Computed values

Crystal & Symmetry & System & Method & Remark & Result \\
\hline
methylated amorphous SiO2 (a model of SiOCH), with 2.8 Si-CH3 and 1.4 OH per nm² & - & reaction RuCpEt(CO)2 → Ru(C5H5)Et(CO)* + CO (RuCpEt(CO)2 = dicarbonyl(cyclopentadienyl)(ethyl)ruthenium) at a full inhibitor layer of acetic acid (bound by AcOH + OH* → C2H3O2* + H2O; 0.7 per nm²), 1.45 nm² cell & optB88-vdW//r²SCAN+rVV10 & not checked against measurements; one patch of a glass that a learned potential made; the slab may have a lower form & reaction energy (from the separated reactants to the adsorbed products) 1.14 eV; reaction energy (from the separated reactants to the separated products) 1.48 eV \\
m-O₂Zr & - & interstitial H atom neighboring an Al-on-Zr substitution (Hᵢ–Al_Zr), charge 0, atom: Al with 6 O at 1.87 to 2.13 Å, part of the defect & DFT-r2SCAN & - & Bader charge of Al (ground state) 2.52 e \\
gas-phase reaction of Ru(CO)₃ with CH₃CH₂I giving the oxidative-addition product Ru(C₂H₅)I(CO)₃ & - & - & transition-state theory with Eckart tunneling on PBE0-D3(BJ)//ωB97X-D3(BJ) & the same calculation in ωB97M-V missed its lab check on rates; a lower saddle may exist; part of the path wasn't followed, so the barrier may be higher; overstated, as the saddle lies below the reactants; may be far slower at low pressure; backside and radical paths weren't searched & log10 of the rate constant in cm³ molecule⁻¹ s⁻¹ (100 °C, high-pressure limit) -9.6; log10 of the rate constant in cm³ molecule⁻¹ s⁻¹ (200 °C, high-pressure limit) -9.6; log10 of the rate constant in cm³ molecule⁻¹ s⁻¹ (300 °C, high-pressure limit) -9.9; log10 of the rate constant in cm³ molecule⁻¹ s⁻¹ (400 °C, high-pressure limit) -10.6 \\
reaction Al(C2H5)3* → Al(C2H5)2* + C2H5* on Al-terminated θ-CuAl2(001) precovered with 2.2 dmap per nm² & - & 1.83 nm² cell, dmap: 1-dimethylamino-2-propoxide & harmonic transition-state theory on rev-vdW-DF2 & this method missed its lab check on clean surfaces' barriers; the layer rearranges into a higher form than its reference, and a lower one may exist; may be too fast, as any rise to the separated fragments isn't counted & log10 of the reaction probability per collision from the gas (300 °C, if the layer doesn't block it) -7.5 \\
dissociation of gaseous In(OAc)₃ into In(OAc)₂ and OAc & - & - & ωB97M-V//ωB97X-D3(BJ) & not checked against measurements & bond dissociation energy at 0 K 4.23 eV \\
gas-phase reaction AgCl(C2H4) → AgCl + C2H4 & - & - & r²SCAN-D4//PBE0-D3(BJ) & not checked against measurements & bond dissociation enthalpy at 298 K 130.9 kJ/mol \\
gas-phase dissociative ionization e⁻ + Ni(CO)2(thf) → Ni(CO)2 + THF⁺ + 2 e⁻ & - & thf: tetrahydrofuran & r²SCAN-D4//ωB97X-D3(BJ) & not checked against measurements & thermochemical threshold energy at 0 K 9.87 eV \\
tetragonal HfO₄Si & #141 & interstitial H atom neighboring an O monovacancy (Hᵢ–V_O), charge -1, C1 symmetry, local vibrational mode: the 2nd highest of 2 & DFT-r2SCAN & may lie within the host's longitudinal optical band & harmonic wavenumber 1174 cm-1; harmonic wavenumber (¹⁸O in place of ¹⁶O at an O 2.17 Å from the defect's H) 1168 cm-1 \\
Ga-Zn-O in the amorphous phase (Ga:Zn at. ratio 1:5) & - & Zn atom (neighbours O at 1.93, 1.93 and 1.99 Å; nearest metal Zn at 2.53 Å; 2.21 Å from the defect) at an O vacancy (charge +1; the missing O was bonded to 5 Zn; nearest metals Zn at 2.2 Å, Zn at 2.2 Å, Zn at 2.3 Å, Zn at 2.4 Å and Zn at 2.7 Å) & DFT-r2SCAN & a learned potential made the glass; it may ionize in a larger cell; this form is never the stable one in HSE06 & net s spin on the atom (in its PAW sphere) 0.028 electrons; net p spin on the atom (in its PAW sphere) 0.034 electrons; net d spin on the atom (in its PAW sphere) 0.018 electrons \\
BPSG with an atomic ratio B:P:Si = 3:2:14 (modeled as Si₂₈B₆P₄O₇₅) & - & reaction P-O + NH3 → P-NH2 + H-O of one molecule with one P-O bond, at one 1.58 Å bond picked as typical, with the attacked P bonded to 4 O, and the leaving O to 1 B and 1 P at an angle of 140° to the bond, with the molecule beside it, before it reacts & r²SCAN+rVV10 & the glass is a bond-switching model; other bonds change too & distance from the attacked P to the leaving O 1.56 Å; distance from the attacked P to the molecule's N 2.96 Å; distance from the molecule's N to the transferred H 1.02 Å; distance from the leaving O to the transferred H 3.34 Å \\
bare W(110) & - & ordered monolayer of the amine C4H11N (R-NH2 → RNH2*, R = butyl), 4.04 molecules per nm², 2 per cell & rev-vdW-DF2 & not checked against measurements & reaction energy per molecule (from the uncoated surface and the gas, negative if favourable) -1.40 eV; reaction energy per area (from the uncoated surface and the gas, negative if favourable) -5.6 eV/nm²; work function of the uncoated surface 5.07 eV \\
P21/c ZrO₂ with 3.12% of the cations replaced by Mg and 3.12% by W & - & stress-free, one quasi-random Zr30MgWO64 cell & DFT-PBEsol & not checked against measurements & mean optical permittivity 5.34 \\
amorphous oxide with a metal composition of In:Ga:Zn = 3:1:2 & - & H atom (of a hydroxyl; nearest O at 1.046 and 1.45 Å; its O has Zn at 1.94 Å (which has 4 O), In at 2.13 Å (6 O), In at 2.31 Å (5 O)) at interstitial H (charge +1; as a hydroxyl; nearest metals Zn at 2.3 Å, Zn at 2.4 Å, In at 2.6 Å, In at 2.6 Å and In at 2.8 Å) & HSE06 on r²SCAN geometries & such values missed their lab check, which had only other elements; a learned potential made the glass & quadrupole coupling C_Q of ²H 0.104 MHz; field-gradient asymmetry η 0.07 \\
Al in place of Hf paired with a vacancy of O at the 180° domain wall on (100) in polar orthorhombic (Pca21) HfO2 & - & with the tetragonal pattern reversed and the polar layers in register, charge +1, defect at (0, 0, 0) and (0.25, -0.25, 0.25) of the non-polar parent's cell, 3-fold O site, one defect per 51 Å² of wall & r²SCAN on r²SCAN+rVV10 geometries & not checked against measurements; the defect changes its form as the wall passes; a layer can be half reversed, so the wall's places are only nominal; the wall slides freely from some places; the wall is held partway through a step, so it depends on the defects' spacing; uncorrected for its images' field, which can attract the wall & binding energy to the wall (positive if they attract) 1.092 eV \\
the gas-phase dissociative ionization e⁻ + VCl3(NHMe) → VCl2(NHMe) + Cl⁺ + 2 e⁻ & - & - & ωB97M-V//ωB97X-D3(BJ) & not checked against measurements & thermochemical threshold energy at 0 K 16.25 eV \\
gaseous SeMe(CF3) & - & name: methyl(trifluoromethyl)selenium & ωB97M-V//ωB97X-D3(BJ) & - & Se 4p share of the orbital emptied by vertical ionization 91 %; root-mean-square radius of the orbital emptied by vertical ionization 1.5 Å \\